First-principles data

At the r2SCAN on HSE06 geometries level, C on B's site next to C on N's site in h-BN [P63/mmc] (at the measured lattice, charge +1, spin 1/2, about C2v symmetry, nucleus: B with 3 N at 1.43 to 1.51 Å, 2.85 Å from the atom with the most spin, mean of 2 alike) shows a ¹¹B quadrupolar coupling constant CQ of 3.60 MHz and a N↑ − N↓ in the atom's Voronoi cell of 0.003 electrons.